r2SCAN-L predicts that rhombohedral Ba₂LaTaO₆ in R-3 (+2.4% uniaxial strain along [1-100]) (remark: doubtful: the cells may differ in a second way, such as a distortion that only some of them made, so their differences needn't come from the stated change) has a σ_uniaxial (tensile > 0) of 2.927 GPa.

mBEEF gives monoclinic LiSn₂I₅ in C2 (+2% uniaxial strain along [100]) a σ_uniaxial (tensile > 0) of 0.207 GPa.

r2SCAN predicts that NaIrF6 in R-3 (+3% uniaxial strain along [1-100], other dimensions held) has a σ_uniaxial (tensile > 0) of 0.314 GPa.

r2SCAN-L gives hexagonal Cs₃AgTe in P6₃/m (-1.5% uniaxial strain along [0001]) a σ_uniaxial (tensile > 0) of -0.368 GPa.